At the HSE06 hybrid DFT level, the (010) Cu2 S3 Si1 Te1 Zn1 surface in No. 8 (11.3 Å thick film) shows a mean distance to the nearest neighbour of 2.235 Å, a distance between the film's outermost nuclei of 11.25 Å and a shortest distance between two atoms of 2.063 Å.
According to r2SCAN meta-GGA, the (11-20) Cu1 Ir4 Ru1 W2 surface in No. 156 (6.8 Å thick film) has a mean distance to the nearest neighbour of 2.573 Å, a distance between the film's outermost nuclei of 5.451 Å and a shortest distance between two atoms of 2.470 Å.
At the HSE06 hybrid DFT level, the (100) S5 Se1 Zn6 surface in No. 5 (17.2 Å thick film) shows a mean distance to the nearest neighbour of 2.328 Å, a distance between the film's outermost nuclei of 15.72 Å and a shortest distance between two atoms of 2.265 Å.
According to r2SCAN meta-GGA, the (100) surface of TiRhCu2 in I4/mmm (3.6 Å film) has a mean distance to the nearest neighbour of 2.409 Å, a distance between the film's outermost nuclei of 1.684 Å and a shortest distance between two atoms of 2.360 Å.
According to HSE06 hybrid DFT, the (010) Ag1 Nb1 Rb2 S4 surface in No. 70 (16.9 Å thick film) has a mean distance to the nearest neighbour of 2.582 Å, a distance between the film's outermost nuclei of 16.11 Å and a shortest distance between two atoms of 2.265 Å.
At the DFT (PBEsol) level, the (110) surface of Sm2Mo2C3 in C2/m (9.8 Å film) shows a mean distance to the nearest neighbour of 2.139 Å, a distance between the film's outermost nuclei of 8.946 Å and a shortest distance between two atoms of 1.916 Å.
According to DFT (PBEsol), the (100) surface of RbLiSe in P4/nmm (11.4 Å film) has a mean distance to the nearest neighbour of 2.805 Å, a distance between the film's outermost nuclei of 9.406 Å and a shortest distance between two atoms of 2.494 Å.
According to r2SCAN meta-GGA, the (110) Hf1 N5 Ti4 surface in No. 139 (6.4 Å thick film) has a mean distance to the nearest neighbour of 2.063 Å, a distance between the film's outermost nuclei of 4.566 Å and a shortest distance between two atoms of 1.976 Å.
At the HSE06 hybrid DFT level, the (001) Ba5 P4 surface in No. 64 (4.2 Å thick film) shows a mean distance to the nearest neighbour of 2.923 Å, a distance between the film's outermost nuclei of 2.489 Å and a shortest distance between two atoms of 2.232 Å.
According to r2SCAN meta-GGA, the (010) surface of Sc3P2 in Pnma (5.6 Å film) has a mean distance to the nearest neighbour of 2.607 Å, a distance between the film's outermost nuclei of 3.953 Å and a shortest distance between two atoms of 2.579 Å.
According to HSE06 hybrid DFT, the (010) S3 Sn1 Zr1 surface in No. 62 (7.4 Å thick film) has a mean distance to the nearest neighbour of 2.433 Å, a distance between the film's outermost nuclei of 7.521 Å and a shortest distance between two atoms of 2.379 Å.
According to DFT (PBEsol), a film with its surfaces parallel to the (100) planes of Mn1 N1 Si1 Y1 (approximately 7 Å thick, indexed in the ordered unit cell, with Ni on the outermost Mn sites) has a mean distance to the nearest neighbour of 2.024 Å, a height between the outermost atoms of 5.673 Å and a distance from a replaced site to the nearest atom of the rest of the film of 2.240 Å.